DFT results

With PBEsol, we obtain for BaIrSi (P4/nmm) (elements: metals) an energy cost of the most favourable interchange of two atoms of different species of 3.93 eV.
With HSE06, we obtain for ordered Ga0.75Al1.25O3 (C2/c) a heat of formation of -2.70 eV/atom.
Calculations on Ti9Ta7N24 (R-3) with r²SCAN yield a modulus of rigidity of 123 GPa and an E-modulus of 318 GPa.
Calculations on CuHg2InSe4 (Cm) with HSE06 yield a theoretical E_g (direct) of 0.24 eV and a theoretical E_g^SOC of 0.19 eV.
Calculations on Sn2OI2 (C2/m) with HSE06+D3 yield a volume of 30.3 Å3/atom.
Calculations on calcium ferrite-type NaV2O4 with r²SCAN yield a net magnetization of 0.43 μB/atom.
With r2SCAN+rVV10, we obtain for AgAlP2S6 (P21) a modulus of rigidity of 19 GPa and an E-modulus of 48 GPa.
Calculations on LiMgHf2B5 (R-3m) with r²SCAN yield an elongation of the equilibrium morphology of 1, a flatness of the equilibrium crystal shape of 7.1, a percentage of total facet area from the dominant form in the equilibrium morphology of 78 %, a mean surface energy of the equilibrium morphology of 0.83 J m-2, a formation energy E_f of 5 nm NPs of -0.620 eV/atom and a sphericity of the Wulff shape of 0.53.
Calculations on the (10-13) surface plane of ScMg2 (P-3m1) with r²SCAN yield a WF of 3.57 eV.
Calculations on the (211) surface plane of PdIn (Pm-3m) with LDA yield an E_surf of 1.16 J m-2.
Calculations on the (101) surface plane of ordered K2Se0.5S0.5 (P4/mmm) with r²SCAN yield an IE (semilocal DFT) of 3.45 eV and an electron affinity (semilocal DFT) of 0.84 eV.
With r²SCAN, we obtain for Ni8Zn3GeSi12 (P1) (remark: 41% if the elements aren't told apart) a percentage of total facet area from the dominant form in the equilibrium morphology of 16 %.
With r²SCAN, we obtain for the (100) surface of Hf26N35 (C2/m) an E_surf of 1.29 J m-2.
Calculations on Sr2NiPdB2N2 (Pccm) with r²SCAN yield a volume of 14.0 Å3/atom.
Calculations on the (10-11) surface plane of VSiO3 (R-3) with r2SCAN+U yield an E_surf of 1.74 J m-2.
Calculations on the (01-12) surface plane of CaBe2(NH3)2F6 (P-3) with r2SCAN+rVV10 yield an E_surf of 0.46 J m-2.